Relaxed structures from a DFT study of an adlayer of atomic O on Ir(100)

They can include metastable forms and reference structures, such as a clean host or a free molecule. Learned potentials proposed many of the starting structures, and made any amorphous part.

A slab (Ir80O9), relaxed in rev-vdW-DF2 with the first 48 atoms held:
89
Lattice="10.9144 0 0 0 10.9144 0 0 0 22.5" pbc="T T F"
Ir 0 0 6
Ir 2.729 0 6
Ir 5.457 0 6
Ir 8.186 0 6
Ir 0 2.729 6
Ir 2.729 2.729 6
Ir 5.457 2.729 6
Ir 8.186 2.729 6
Ir 0 5.457 6
Ir 2.729 5.457 6
Ir 5.457 5.457 6
Ir 8.186 5.457 6
Ir 0 8.186 6
Ir 2.729 8.186 6
Ir 5.457 8.186 6
Ir 8.186 8.186 6
Ir 1.364 1.364 7.929
Ir 4.093 1.364 7.929
Ir 6.822 1.364 7.929
Ir 9.55 1.364 7.929
Ir 1.364 4.093 7.929
Ir 4.093 4.093 7.929
Ir 6.822 4.093 7.929
Ir 9.55 4.093 7.929
Ir 1.364 6.822 7.929
Ir 4.093 6.822 7.929
Ir 6.822 6.822 7.929
Ir 9.55 6.822 7.929
Ir 1.364 9.55 7.929
Ir 4.093 9.55 7.929
Ir 6.822 9.55 7.929
Ir 9.55 9.55 7.929
Ir 0 0 9.859
Ir 2.729 0 9.859
Ir 5.457 0 9.859
Ir 8.186 0 9.859
Ir 0 2.729 9.859
Ir 2.729 2.729 9.859
Ir 5.457 2.729 9.859
Ir 8.186 2.729 9.859
Ir 0 5.457 9.859
Ir 2.729 5.457 9.859
Ir 5.457 5.457 9.859
Ir 8.186 5.457 9.859
Ir 0 8.186 9.859
Ir 2.729 8.186 9.859
Ir 5.457 8.186 9.859
Ir 8.186 8.186 9.859
Ir 1.369 1.359 11.773
Ir 4.093 1.358 11.826
Ir 6.817 1.359 11.773
Ir 9.55 1.367 11.826
Ir 1.369 4.098 11.773
Ir 4.093 4.099 11.826
Ir 6.817 4.097 11.773
Ir 9.55 4.09 11.826
Ir 1.353 6.84 11.797
Ir 4.093 6.822 11.831
Ir 6.833 6.84 11.797
Ir 9.55 6.809 11.828
Ir 1.353 9.531 11.797
Ir 4.093 9.549 11.831
Ir 6.833 9.53 11.797
Ir 9.55 9.562 11.828
Ir 2.812 0.002 13.717
Ir 5.375 0.001 13.717
Ir 8.258 0.016 13.709
Ir 10.842 0.016 13.709
Ir 2.809 2.728 13.707
Ir 5.377 2.727 13.707
Ir 8.26 2.728 13.706
Ir 10.84 2.728 13.705
Ir 8.258 5.439 13.709
Ir 10.842 5.439 13.709
Ir 2.812 5.454 13.717
Ir 5.375 5.453 13.717
Ir 2.812 8.185 13.713
Ir 5.374 8.184 13.713
Ir 8.221 8.185 13.771
Ir 10.879 8.185 13.771
O 1.363 0.011 14.974
O 6.823 0.01 14.974
O 1.368 2.728 14.971
O 6.818 2.728 14.971
O 1.363 5.446 14.974
O 6.823 5.445 14.974
O 1.476 8.185 15.05
O 6.71 8.185 15.05
O 9.55 8.185 15.19

A slab (Ir80O9), relaxed in rev-vdW-DF2 with the first 48 atoms held:
89
Lattice="10.9144 0 0 0 10.9144 0 0 0 22.5" pbc="T T F"
Ir 0 0 6
Ir 2.729 0 6
Ir 5.457 0 6
Ir 8.186 0 6
Ir 0 2.729 6
Ir 2.729 2.729 6
Ir 5.457 2.729 6
Ir 8.186 2.729 6
Ir 0 5.457 6
Ir 2.729 5.457 6
Ir 5.457 5.457 6
Ir 8.186 5.457 6
Ir 0 8.186 6
Ir 2.729 8.186 6
Ir 5.457 8.186 6
Ir 8.186 8.186 6
Ir 1.364 1.364 7.929
Ir 4.093 1.364 7.929
Ir 6.822 1.364 7.929
Ir 9.55 1.364 7.929
Ir 1.364 4.093 7.929
Ir 4.093 4.093 7.929
Ir 6.822 4.093 7.929
Ir 9.55 4.093 7.929
Ir 1.364 6.822 7.929
Ir 4.093 6.822 7.929
Ir 6.822 6.822 7.929
Ir 9.55 6.822 7.929
Ir 1.364 9.55 7.929
Ir 4.093 9.55 7.929
Ir 6.822 9.55 7.929
Ir 9.55 9.55 7.929
Ir 0 0 9.859
Ir 2.729 0 9.859
Ir 5.457 0 9.859
Ir 8.186 0 9.859
Ir 0 2.729 9.859
Ir 2.729 2.729 9.859
Ir 5.457 2.729 9.859
Ir 8.186 2.729 9.859
Ir 0 5.457 9.859
Ir 2.729 5.457 9.859
Ir 5.457 5.457 9.859
Ir 8.186 5.457 9.859
Ir 0 8.186 9.859
Ir 2.729 8.186 9.859
Ir 5.457 8.186 9.859
Ir 8.186 8.186 9.859
Ir 1.356 1.347 11.827
Ir 6.83 1.347 11.827
Ir 4.093 1.405 11.809
Ir 9.55 1.39 11.788
Ir 1.347 4.072 11.776
Ir 4.093 4.093 11.835
Ir 6.839 4.072 11.776
Ir 9.55 4.107 11.834
Ir 1.369 6.848 11.799
Ir 4.093 6.782 11.802
Ir 6.817 6.848 11.799
Ir 9.55 6.797 11.804
Ir 9.55 9.548 11.756
Ir 1.368 9.557 11.832
Ir 4.093 9.558 11.757
Ir 6.818 9.557 11.832
Ir 2.801 2.738 13.707
Ir 5.385 2.738 13.707
Ir 2.801 5.453 13.716
Ir 5.385 5.453 13.716
Ir 8.251 5.471 13.709
Ir 10.849 5.471 13.709
Ir 0.076 8.191 13.704
Ir 2.664 8.188 13.703
Ir 5.522 8.188 13.703
Ir 8.11 8.191 13.704
Ir 0.068 10.9 13.711
Ir 2.661 10.907 13.719
Ir 5.524 10.907 13.719
Ir 8.118 10.9 13.711
Ir 8.211 2.723 13.773
Ir 10.889 2.723 13.773
O 1.363 5.467 14.983
O 6.823 5.468 14.983
O 4.093 8.179 14.984
O 9.55 8.191 14.975
O 4.093 10.905 14.989
O 9.55 10.879 14.98
O 1.485 2.702 15.062
O 6.701 2.702 15.062
O 9.55 2.782 15.182

A slab (Ir80O9), relaxed in rev-vdW-DF2 with the first 48 atoms held:
89
Lattice="10.9144 0 0 0 10.9144 0 0 0 22.5" pbc="T T F"
Ir 0 0 6
Ir 2.729 0 6
Ir 5.457 0 6
Ir 8.186 0 6
Ir 0 2.729 6
Ir 2.729 2.729 6
Ir 5.457 2.729 6
Ir 8.186 2.729 6
Ir 0 5.457 6
Ir 2.729 5.457 6
Ir 5.457 5.457 6
Ir 8.186 5.457 6
Ir 0 8.186 6
Ir 2.729 8.186 6
Ir 5.457 8.186 6
Ir 8.186 8.186 6
Ir 1.364 1.364 7.929
Ir 4.093 1.364 7.929
Ir 6.822 1.364 7.929
Ir 9.55 1.364 7.929
Ir 1.364 4.093 7.929
Ir 4.093 4.093 7.929
Ir 6.822 4.093 7.929
Ir 9.55 4.093 7.929
Ir 1.364 6.822 7.929
Ir 4.093 6.822 7.929
Ir 6.822 6.822 7.929
Ir 9.55 6.822 7.929
Ir 1.364 9.55 7.929
Ir 4.093 9.55 7.929
Ir 6.822 9.55 7.929
Ir 9.55 9.55 7.929
Ir 0 0 9.859
Ir 2.729 0 9.859
Ir 5.457 0 9.859
Ir 8.186 0 9.859
Ir 0 2.729 9.859
Ir 2.729 2.729 9.859
Ir 5.457 2.729 9.859
Ir 8.186 2.729 9.859
Ir 0 5.457 9.859
Ir 2.729 5.457 9.859
Ir 5.457 5.457 9.859
Ir 8.186 5.457 9.859
Ir 0 8.186 9.859
Ir 2.729 8.186 9.859
Ir 5.457 8.186 9.859
Ir 8.186 8.186 9.859
Ir 4.098 1.343 11.807
Ir 9.545 1.343 11.807
Ir 1.364 1.388 11.791
Ir 6.822 1.402 11.792
Ir 1.364 4.089 11.832
Ir 4.082 4.106 11.785
Ir 6.822 4.1 11.835
Ir 9.561 4.106 11.785
Ir 1.364 6.825 11.832
Ir 4.082 6.808 11.785
Ir 6.822 6.814 11.835
Ir 9.561 6.808 11.785
Ir 1.364 9.526 11.791
Ir 6.822 9.512 11.792
Ir 4.098 9.571 11.807
Ir 9.545 9.571 11.807
Ir 2.795 -0.001 13.699
Ir 5.398 0 13.703
Ir 8.245 -0.001 13.703
Ir 10.848 -0.001 13.699
Ir 0.07 2.715 13.704
Ir 2.659 2.715 13.704
Ir 5.534 2.731 13.713
Ir 8.109 2.731 13.713
Ir 5.53 5.457 13.71
Ir 8.113 5.457 13.71
Ir 0.069 8.199 13.704
Ir 2.659 8.198 13.704
Ir 5.534 8.182 13.713
Ir 8.109 8.182 13.713
Ir 0.035 5.457 13.776
Ir 2.693 5.456 13.776
O 6.821 -0.001 14.992
O 4.092 2.736 14.98
O 9.551 2.736 14.98
O 4.092 8.177 14.98
O 9.551 8.177 14.98
O 1.364 10.913 14.986
O 4.2 5.457 15.053
O 9.443 5.457 15.053
O 1.364 5.457 15.203

A slab (Ir80O9), relaxed in rev-vdW-DF2 with the first 48 atoms held:
89
Lattice="10.9144 0 0 0 10.9144 0 0 0 22.5" pbc="T T F"
Ir 0 0 6
Ir 2.729 0 6
Ir 5.457 0 6
Ir 8.186 0 6
Ir 0 2.729 6
Ir 2.729 2.729 6
Ir 5.457 2.729 6
Ir 8.186 2.729 6
Ir 0 5.457 6
Ir 2.729 5.457 6
Ir 5.457 5.457 6
Ir 8.186 5.457 6
Ir 0 8.186 6
Ir 2.729 8.186 6
Ir 5.457 8.186 6
Ir 8.186 8.186 6
Ir 1.364 1.364 7.929
Ir 4.093 1.364 7.929
Ir 6.822 1.364 7.929
Ir 9.55 1.364 7.929
Ir 1.364 4.093 7.929
Ir 4.093 4.093 7.929
Ir 6.822 4.093 7.929
Ir 9.55 4.093 7.929
Ir 1.364 6.822 7.929
Ir 4.093 6.822 7.929
Ir 6.822 6.822 7.929
Ir 9.55 6.822 7.929
Ir 1.364 9.55 7.929
Ir 4.093 9.55 7.929
Ir 6.822 9.55 7.929
Ir 9.55 9.55 7.929
Ir 0 0 9.859
Ir 2.729 0 9.859
Ir 5.457 0 9.859
Ir 8.186 0 9.859
Ir 0 2.729 9.859
Ir 2.729 2.729 9.859
Ir 5.457 2.729 9.859
Ir 8.186 2.729 9.859
Ir 0 5.457 9.859
Ir 2.729 5.457 9.859
Ir 5.457 5.457 9.859
Ir 8.186 5.457 9.859
Ir 0 8.186 9.859
Ir 2.729 8.186 9.859
Ir 5.457 8.186 9.859
Ir 8.186 8.186 9.859
Ir 4.09 1.331 11.808
Ir 9.553 1.331 11.808
Ir 1.364 1.388 11.793
Ir 6.822 1.394 11.793
Ir 1.364 4.105 11.828
Ir 4.088 4.096 11.762
Ir 6.822 4.095 11.831
Ir 9.555 4.096 11.762
Ir 1.364 6.816 11.831
Ir 4.11 6.846 11.788
Ir 6.822 6.801 11.831
Ir 9.533 6.846 11.788
Ir 1.364 9.512 11.796
Ir 6.821 9.528 11.777
Ir 4.102 9.562 11.833
Ir 9.541 9.562 11.833
Ir 2.791 0.004 13.715
Ir 5.39 0.01 13.708
Ir 8.254 0.01 13.708
Ir 10.852 0.004 13.715
Ir 0.073 2.735 13.701
Ir 2.655 2.735 13.701
Ir 5.526 2.733 13.702
Ir 8.117 2.733 13.702
Ir 5.522 5.44 13.71
Ir 8.121 5.44 13.71
Ir 0.077 5.455 13.718
Ir 2.652 5.455 13.718
Ir 0.081 8.174 13.708
Ir 2.646 8.175 13.708
Ir 5.485 8.194 13.768
Ir 8.158 8.194 13.769
O 1.364 0.014 14.995
O 6.822 0.041 14.981
O 4.09 2.744 14.978
O 9.553 2.745 14.978
O 4.095 5.445 14.979
O 9.548 5.446 14.979
O 3.969 8.184 15.059
O 9.675 8.186 15.059
O 6.821 8.093 15.172

A slab (Ir80O12), relaxed in rev-vdW-DF2 with the first 48 atoms held:
92
Lattice="10.9144 0 0 0 10.9144 0 0 0 22.5" pbc="T T F"
Ir 0 0 6
Ir 2.729 0 6
Ir 5.457 0 6
Ir 8.186 0 6
Ir 0 2.729 6
Ir 2.729 2.729 6
Ir 5.457 2.729 6
Ir 8.186 2.729 6
Ir 0 5.457 6
Ir 2.729 5.457 6
Ir 5.457 5.457 6
Ir 8.186 5.457 6
Ir 0 8.186 6
Ir 2.729 8.186 6
Ir 5.457 8.186 6
Ir 8.186 8.186 6
Ir 1.364 1.364 7.929
Ir 4.093 1.364 7.929
Ir 6.822 1.364 7.929
Ir 9.55 1.364 7.929
Ir 1.364 4.093 7.929
Ir 4.093 4.093 7.929
Ir 6.822 4.093 7.929
Ir 9.55 4.093 7.929
Ir 1.364 6.822 7.929
Ir 4.093 6.822 7.929
Ir 6.822 6.822 7.929
Ir 9.55 6.822 7.929
Ir 1.364 9.55 7.929
Ir 4.093 9.55 7.929
Ir 6.822 9.55 7.929
Ir 9.55 9.55 7.929
Ir 0 0 9.859
Ir 2.729 0 9.859
Ir 5.457 0 9.859
Ir 8.186 0 9.859
Ir 0 2.729 9.859
Ir 2.729 2.729 9.859
Ir 5.457 2.729 9.859
Ir 8.186 2.729 9.859
Ir 0 5.457 9.859
Ir 2.729 5.457 9.859
Ir 5.457 5.457 9.859
Ir 8.186 5.457 9.859
Ir 0 8.186 9.859
Ir 2.729 8.186 9.859
Ir 5.457 8.186 9.859
Ir 8.186 8.186 9.859
Ir 4.093 4.093 11.748
Ir 9.55 4.092 11.748
Ir 4.093 9.55 11.748
Ir 9.55 9.55 11.748
Ir 1.364 1.364 11.813
Ir 4.093 1.363 11.802
Ir 6.821 1.364 11.813
Ir 9.55 1.364 11.802
Ir 1.364 6.821 11.813
Ir 4.093 6.821 11.802
Ir 6.821 6.822 11.813
Ir 9.55 6.821 11.802
Ir 1.365 4.092 11.89
Ir 6.821 4.092 11.891
Ir 1.364 9.55 11.891
Ir 6.822 9.55 11.89
Ir 0.006 0.072 13.721
Ir 2.723 0.07 13.72
Ir 5.463 0.07 13.72
Ir 8.18 0.071 13.721
Ir 0.006 2.656 13.723
Ir 2.722 2.654 13.724
Ir 5.463 2.654 13.724
Ir 8.18 2.655 13.723
Ir 0.006 5.527 13.72
Ir 2.722 5.529 13.721
Ir 5.463 5.529 13.721
Ir 8.18 5.527 13.72
Ir 0.006 8.111 13.724
Ir 2.722 8.113 13.723
Ir 5.463 8.113 13.723
Ir 8.179 8.111 13.724
O 4.093 1.379 14.891
O 9.552 1.369 14.891
O 4.093 6.825 14.891
O 9.55 6.837 14.891
O 2.738 4.093 15.009
O 5.45 4.093 15.009
O 8.193 4.093 15.01
O 10.906 4.094 15.011
O 2.736 9.55 15.01
O 5.452 9.551 15.011
O 8.193 9.55 15.01
O 10.905 9.551 15.01

A slab (Ir80O12), relaxed in rev-vdW-DF2 with the first 48 atoms held:
92
Lattice="10.9144 0 0 0 10.9144 0 0 0 22.5" pbc="T T F"
Ir 0 0 6
Ir 2.729 0 6
Ir 5.457 0 6
Ir 8.186 0 6
Ir 0 2.729 6
Ir 2.729 2.729 6
Ir 5.457 2.729 6
Ir 8.186 2.729 6
Ir 0 5.457 6
Ir 2.729 5.457 6
Ir 5.457 5.457 6
Ir 8.186 5.457 6
Ir 0 8.186 6
Ir 2.729 8.186 6
Ir 5.457 8.186 6
Ir 8.186 8.186 6
Ir 1.364 1.364 7.929
Ir 4.093 1.364 7.929
Ir 6.822 1.364 7.929
Ir 9.55 1.364 7.929
Ir 1.364 4.093 7.929
Ir 4.093 4.093 7.929
Ir 6.822 4.093 7.929
Ir 9.55 4.093 7.929
Ir 1.364 6.822 7.929
Ir 4.093 6.822 7.929
Ir 6.822 6.822 7.929
Ir 9.55 6.822 7.929
Ir 1.364 9.55 7.929
Ir 4.093 9.55 7.929
Ir 6.822 9.55 7.929
Ir 9.55 9.55 7.929
Ir 0 0 9.859
Ir 2.729 0 9.859
Ir 5.457 0 9.859
Ir 8.186 0 9.859
Ir 0 2.729 9.859
Ir 2.729 2.729 9.859
Ir 5.457 2.729 9.859
Ir 8.186 2.729 9.859
Ir 0 5.457 9.859
Ir 2.729 5.457 9.859
Ir 5.457 5.457 9.859
Ir 8.186 5.457 9.859
Ir 0 8.186 9.859
Ir 2.729 8.186 9.859
Ir 5.457 8.186 9.859
Ir 8.186 8.186 9.859
Ir 1.349 1.364 11.808
Ir 4.093 1.364 11.811
Ir 6.837 1.364 11.808
Ir 9.55 1.365 11.803
Ir 1.349 4.093 11.807
Ir 4.093 4.093 11.811
Ir 6.836 4.093 11.808
Ir 9.55 4.093 11.803
Ir 1.349 6.822 11.808
Ir 4.093 6.822 11.811
Ir 6.836 6.821 11.808
Ir 9.55 6.821 11.803
Ir 1.349 9.55 11.808
Ir 4.093 9.55 11.81
Ir 6.837 9.55 11.808
Ir 9.55 9.55 11.804
Ir 2.822 0 13.707
Ir 5.364 0 13.708
Ir 2.822 2.729 13.708
Ir 5.365 2.729 13.707
Ir 2.819 5.457 13.707
Ir 5.362 5.457 13.708
Ir 2.824 8.186 13.708
Ir 5.365 8.185 13.707
Ir 8.209 0 13.753
Ir 10.891 0 13.754
Ir 8.208 2.729 13.754
Ir 10.891 2.728 13.753
Ir 8.21 5.457 13.753
Ir 10.893 5.457 13.754
Ir 8.21 8.186 13.754
Ir 10.889 8.186 13.753
O 1.479 0.001 15.038
O 6.707 0.001 15.038
O 1.479 2.729 15.038
O 6.706 2.73 15.039
O 1.479 5.458 15.04
O 6.707 5.458 15.037
O 1.479 8.187 15.036
O 6.707 8.187 15.039
O 9.55 0.001 15.154
O 9.55 2.73 15.153
O 9.551 5.457 15.153
O 9.55 8.186 15.155

A slab (Ir80O12), relaxed in rev-vdW-DF2 with the first 48 atoms held:
92
Lattice="10.9144 0 0 0 10.9144 0 0 0 22.5" pbc="T T F"
Ir 0 0 6
Ir 2.729 0 6
Ir 5.457 0 6
Ir 8.186 0 6
Ir 0 2.729 6
Ir 2.729 2.729 6
Ir 5.457 2.729 6
Ir 8.186 2.729 6
Ir 0 5.457 6
Ir 2.729 5.457 6
Ir 5.457 5.457 6
Ir 8.186 5.457 6
Ir 0 8.186 6
Ir 2.729 8.186 6
Ir 5.457 8.186 6
Ir 8.186 8.186 6
Ir 1.364 1.364 7.929
Ir 4.093 1.364 7.929
Ir 6.822 1.364 7.929
Ir 9.55 1.364 7.929
Ir 1.364 4.093 7.929
Ir 4.093 4.093 7.929
Ir 6.822 4.093 7.929
Ir 9.55 4.093 7.929
Ir 1.364 6.822 7.929
Ir 4.093 6.822 7.929
Ir 6.822 6.822 7.929
Ir 9.55 6.822 7.929
Ir 1.364 9.55 7.929
Ir 4.093 9.55 7.929
Ir 6.822 9.55 7.929
Ir 9.55 9.55 7.929
Ir 0 0 9.859
Ir 2.729 0 9.859
Ir 5.457 0 9.859
Ir 8.186 0 9.859
Ir 0 2.729 9.859
Ir 2.729 2.729 9.859
Ir 5.457 2.729 9.859
Ir 8.186 2.729 9.859
Ir 0 5.457 9.859
Ir 2.729 5.457 9.859
Ir 5.457 5.457 9.859
Ir 8.186 5.457 9.859
Ir 0 8.186 9.859
Ir 2.729 8.186 9.859
Ir 5.457 8.186 9.859
Ir 8.186 8.186 9.859
Ir 1.371 1.347 11.82
Ir 6.815 1.347 11.819
Ir 4.093 1.36 11.81
Ir 9.55 1.365 11.825
Ir 1.375 4.074 11.779
Ir 4.093 4.099 11.813
Ir 6.811 4.074 11.778
Ir 9.55 4.097 11.81
Ir 1.375 6.84 11.778
Ir 4.093 6.816 11.813
Ir 6.812 6.842 11.778
Ir 9.55 6.818 11.809
Ir 9.55 9.549 11.825
Ir 1.372 9.567 11.819
Ir 4.093 9.555 11.81
Ir 6.815 9.566 11.82
Ir 8.265 2.751 13.697
Ir 10.833 2.751 13.698
Ir 2.793 5.457 13.693
Ir 5.395 5.457 13.692
Ir 8.268 5.458 13.705
Ir 10.83 5.457 13.706
Ir 8.268 8.164 13.698
Ir 10.835 8.164 13.697
Ir 2.739 0.001 13.769
Ir 5.448 0 13.769
Ir 8.218 0 13.787
Ir 10.883 0 13.786
Ir 2.761 2.744 13.754
Ir 5.427 2.744 13.754
Ir 2.759 8.171 13.754
Ir 5.424 8.171 13.754
O 1.251 2.747 15.034
O 6.935 2.747 15.036
O 1.367 5.457 14.964
O 6.819 5.458 14.966
O 1.25 8.167 15.037
O 6.934 8.167 15.034
O 1.365 0 15.123
O 4.093 -0.001 15.144
O 6.821 -0.001 15.123
O 9.55 0 15.188
O 4.093 2.78 15.169
O 4.092 8.135 15.169

A slab (Ir80O12), relaxed in rev-vdW-DF2 with the first 48 atoms held:
92
Lattice="10.9144 0 0 0 10.9144 0 0 0 22.5" pbc="T T F"
Ir 0 0 6
Ir 2.729 0 6
Ir 5.457 0 6
Ir 8.186 0 6
Ir 0 2.729 6
Ir 2.729 2.729 6
Ir 5.457 2.729 6
Ir 8.186 2.729 6
Ir 0 5.457 6
Ir 2.729 5.457 6
Ir 5.457 5.457 6
Ir 8.186 5.457 6
Ir 0 8.186 6
Ir 2.729 8.186 6
Ir 5.457 8.186 6
Ir 8.186 8.186 6
Ir 1.364 1.364 7.929
Ir 4.093 1.364 7.929
Ir 6.822 1.364 7.929
Ir 9.55 1.364 7.929
Ir 1.364 4.093 7.929
Ir 4.093 4.093 7.929
Ir 6.822 4.093 7.929
Ir 9.55 4.093 7.929
Ir 1.364 6.822 7.929
Ir 4.093 6.822 7.929
Ir 6.822 6.822 7.929
Ir 9.55 6.822 7.929
Ir 1.364 9.55 7.929
Ir 4.093 9.55 7.929
Ir 6.822 9.55 7.929
Ir 9.55 9.55 7.929
Ir 0 0 9.859
Ir 2.729 0 9.859
Ir 5.457 0 9.859
Ir 8.186 0 9.859
Ir 0 2.729 9.859
Ir 2.729 2.729 9.859
Ir 5.457 2.729 9.859
Ir 8.186 2.729 9.859
Ir 0 5.457 9.859
Ir 2.729 5.457 9.859
Ir 5.457 5.457 9.859
Ir 8.186 5.457 9.859
Ir 0 8.186 9.859
Ir 2.729 8.186 9.859
Ir 5.457 8.186 9.859
Ir 8.186 8.186 9.859
Ir 1.372 1.363 11.804
Ir 4.093 1.354 11.811
Ir 6.814 1.363 11.804
Ir 9.55 1.378 11.813
Ir 1.372 4.094 11.804
Ir 4.093 4.104 11.811
Ir 6.814 4.094 11.804
Ir 9.55 4.08 11.813
Ir 1.341 6.825 11.803
Ir 4.093 6.83 11.81
Ir 6.845 6.825 11.802
Ir 9.55 6.813 11.801
Ir 1.341 9.547 11.803
Ir 4.093 9.541 11.81
Ir 6.845 9.547 11.802
Ir 9.55 9.559 11.801
Ir 8.257 2.729 13.692
Ir 10.843 2.729 13.692
Ir 2.811 5.473 13.697
Ir 5.375 5.473 13.697
Ir 2.816 8.186 13.704
Ir 5.371 8.186 13.704
Ir 2.811 10.899 13.697
Ir 5.375 10.899 13.697
Ir 8.223 0.014 13.76
Ir 10.877 0.014 13.76
Ir 2.777 2.729 13.771
Ir 5.409 2.729 13.77
Ir 8.223 5.444 13.76
Ir 10.877 5.443 13.76
Ir 8.215 8.186 13.753
Ir 10.885 8.186 13.753
O 1.246 2.728 15.039
O 6.94 2.728 15.039
O 1.48 5.47 15.034
O 6.705 5.47 15.034
O 1.475 8.186 15.038
O 6.711 8.186 15.038
O 1.48 10.902 15.033
O 6.705 10.902 15.034
O 4.093 2.729 15.198
O 9.55 5.487 15.177
O 9.55 8.187 15.155
O 9.55 10.887 15.177

A slab (Ir80O16), relaxed in rev-vdW-DF2 with the first 48 atoms held:
96
Lattice="10.9144 0 0 0 10.9144 0 0 0 22.5" pbc="T T F"
Ir 0 0 6
Ir 2.729 0 6
Ir 5.457 0 6
Ir 8.186 0 6
Ir 0 2.729 6
Ir 2.729 2.729 6
Ir 5.457 2.729 6
Ir 8.186 2.729 6
Ir 0 5.457 6
Ir 2.729 5.457 6
Ir 5.457 5.457 6
Ir 8.186 5.457 6
Ir 0 8.186 6
Ir 2.729 8.186 6
Ir 5.457 8.186 6
Ir 8.186 8.186 6
Ir 1.364 1.364 7.929
Ir 4.093 1.364 7.929
Ir 6.822 1.364 7.929
Ir 9.55 1.364 7.929
Ir 1.364 4.093 7.929
Ir 4.093 4.093 7.929
Ir 6.822 4.093 7.929
Ir 9.55 4.093 7.929
Ir 1.364 6.822 7.929
Ir 4.093 6.822 7.929
Ir 6.822 6.822 7.929
Ir 9.55 6.822 7.929
Ir 1.364 9.55 7.929
Ir 4.093 9.55 7.929
Ir 6.822 9.55 7.929
Ir 9.55 9.55 7.929
Ir 0 0 9.859
Ir 2.729 0 9.859
Ir 5.457 0 9.859
Ir 8.186 0 9.859
Ir 0 2.729 9.859
Ir 2.729 2.729 9.859
Ir 5.457 2.729 9.859
Ir 8.186 2.729 9.859
Ir 0 5.457 9.859
Ir 2.729 5.457 9.859
Ir 5.457 5.457 9.859
Ir 8.186 5.457 9.859
Ir 0 8.186 9.859
Ir 2.729 8.186 9.859
Ir 5.457 8.186 9.859
Ir 8.186 8.186 9.859
Ir 1.364 1.365 11.804
Ir 4.093 1.364 11.804
Ir 6.821 1.364 11.804
Ir 9.55 1.364 11.804
Ir 1.364 4.093 11.804
Ir 4.093 4.093 11.804
Ir 6.822 4.093 11.804
Ir 9.55 4.093 11.804
Ir 1.364 6.822 11.804
Ir 4.093 6.821 11.804
Ir 6.822 6.822 11.804
Ir 9.55 6.822 11.804
Ir 1.364 9.55 11.804
Ir 4.093 9.55 11.804
Ir 6.821 9.55 11.804
Ir 9.55 9.55 11.804
Ir 2.73 0 13.756
Ir 5.457 0 13.756
Ir 8.187 0 13.756
Ir 10.913 0 13.756
Ir 0 2.729 13.756
Ir 2.728 2.729 13.756
Ir 5.458 2.729 13.756
Ir 8.185 2.729 13.756
Ir 0 5.457 13.756
Ir 2.728 5.457 13.756
Ir 5.457 5.457 13.756
Ir 8.186 5.457 13.756
Ir 0 8.186 13.756
Ir 2.729 8.186 13.756
Ir 5.457 8.186 13.756
Ir 8.186 8.186 13.756
O 1.364 0 15.12
O 4.093 0 15.122
O 6.822 0 15.121
O 9.55 0 15.123
O 1.364 2.728 15.122
O 4.093 2.728 15.12
O 6.822 2.729 15.123
O 9.55 2.729 15.121
O 1.364 5.457 15.122
O 4.093 5.457 15.121
O 6.821 5.458 15.122
O 9.55 5.457 15.121
O 1.364 8.186 15.121
O 4.093 8.186 15.122
O 6.822 8.186 15.122
O 9.55 8.185 15.122

A slab (Ir80O16), relaxed in rev-vdW-DF2 with the first 48 atoms held:
96
Lattice="10.9144 0 0 0 10.9144 0 0 0 22.5" pbc="T T F"
Ir 0 0 6
Ir 2.729 0 6
Ir 5.457 0 6
Ir 8.186 0 6
Ir 0 2.729 6
Ir 2.729 2.729 6
Ir 5.457 2.729 6
Ir 8.186 2.729 6
Ir 0 5.457 6
Ir 2.729 5.457 6
Ir 5.457 5.457 6
Ir 8.186 5.457 6
Ir 0 8.186 6
Ir 2.729 8.186 6
Ir 5.457 8.186 6
Ir 8.186 8.186 6
Ir 1.364 1.364 7.929
Ir 4.093 1.364 7.929
Ir 6.822 1.364 7.929
Ir 9.55 1.364 7.929
Ir 1.364 4.093 7.929
Ir 4.093 4.093 7.929
Ir 6.822 4.093 7.929
Ir 9.55 4.093 7.929
Ir 1.364 6.822 7.929
Ir 4.093 6.822 7.929
Ir 6.822 6.822 7.929
Ir 9.55 6.822 7.929
Ir 1.364 9.55 7.929
Ir 4.093 9.55 7.929
Ir 6.822 9.55 7.929
Ir 9.55 9.55 7.929
Ir 0 0 9.859
Ir 2.729 0 9.859
Ir 5.457 0 9.859
Ir 8.186 0 9.859
Ir 0 2.729 9.859
Ir 2.729 2.729 9.859
Ir 5.457 2.729 9.859
Ir 8.186 2.729 9.859
Ir 0 5.457 9.859
Ir 2.729 5.457 9.859
Ir 5.457 5.457 9.859
Ir 8.186 5.457 9.859
Ir 0 8.186 9.859
Ir 2.729 8.186 9.859
Ir 5.457 8.186 9.859
Ir 8.186 8.186 9.859
Ir 9.55 1.336 11.801
Ir 1.373 1.36 11.802
Ir 4.093 1.392 11.808
Ir 6.812 1.359 11.802
Ir 9.55 4.043 11.754
Ir 1.384 4.085 11.816
Ir 6.8 4.083 11.814
Ir 1.369 6.813 11.805
Ir 6.816 6.812 11.805
Ir 9.55 6.792 11.789
Ir 4.093 6.865 11.803
Ir 1.343 9.555 11.811
Ir 4.093 9.583 11.8
Ir 6.844 9.554 11.812
Ir 4.092 4.147 11.899
Ir 9.55 9.514 11.868
Ir 8.206 5.391 13.632
Ir 10.891 5.396 13.635
Ir 2.763 8.251 13.701
Ir 5.425 8.251 13.701
Ir 0.004 0.009 13.752
Ir 2.739 0.036 13.774
Ir 5.448 0.035 13.774
Ir 8.182 0.008 13.753
Ir 2.713 2.72 13.754
Ir 5.471 2.72 13.754
Ir 8.195 2.685 13.766
Ir 10.904 2.687 13.767
Ir 2.648 5.607 13.819
Ir 5.536 5.606 13.818
Ir 0.025 8.003 13.786
Ir 8.164 7.997 13.787
O 9.557 7.031 14.943
O 1.611 7.122 14.929
O 6.572 7.12 14.93
O 4.092 6.19 15.021
O 0.001 9.49 15.033
O 8.187 9.487 15.032
O 8.195 1.336 15.15
O 10.905 1.338 15.149
O 2.602 4.1 15.066
O 5.581 4.099 15.067
O 8.208 4.149 15.064
O 10.889 4.15 15.066
O 2.747 9.563 15.113
O 5.441 9.563 15.113
O 2.707 1.391 15.15
O 5.479 1.39 15.15
